{"formula": "N2Nb2TaVZr2", "sg": "I4mm, #107", "xc": "MS-PBEl", "remark": "doubtful: it includes the strain energy of another functional's geometry", "enthalpy of mixing ΔH_mix from the P4mm end members ZrTaNbN and ZrNbVN [meV atom⁻¹]": 12.21}